DFT results

| formula | symmetry | system | method | remark | quadrupole coupling eQVzz/h of ¹⁷O [MHz] |
|---|---|---|---|---|---|
| monoclinic HfO2 | P21/c | N on O's site next to Sc on Hf's site, charge -1, spin 1/2, on the O site with 4 Hf at a mean 2.20 Å, about C1 symmetry, nucleus: O with 2 Hf at 2.04 to 2.10 Å and 1 Sc at 2.07 Å, 2.63 Å from the atom with the most spin, mean of 2 alike | PBEsol on HSE06 geometries | this charge is never the stable one; the sign means little, as η is near 1 | -1.01 |